First-principles data

| Compound | Space group | System | Theory | Remark | Result |
|---|---|---|---|---|---|
| Ge3Hf3N8 | P-6 | - | PET-OMAD-S (machine-learned potential) | - | Hill-averaged shear modulus G_H 37.29 GPa; aggregate Young's modulus Y (VRH) 102.8 GPa; c11 183.8 GPa; c12 129.6 GPa; c13 90.20 GPa; c33 284.4 GPa |
| FeBiCl | Pmn21, orthorhombic | - | DFT-PBEsol | - | electronic DOS in a window of about ±0.2 eV centered on the Fermi energy 0.780 states/eV per atom; spin polarisation in the vicinity of the Fermi level -50.47 %; largest single-site spin moment (m_max) 2.401 μB |
| IrCoGe | P63/mmc, hexagonal | at a pressure of 12 GPa | DFT-PBEsol | - | electronic DOS in a window of about ±0.2 eV centered on the Fermi energy 0.652 states/eV per atom |
| AlB3As4 | Imm2, orthorhombic | - | r2SCAN+rVV10 | doubtful: the average over energy may be far from the value at the Fermi level itself, and can even change the other way | electronic DOS in a window of about ±0.4 eV centered on the Fermi energy 0.139 states/eV per atom |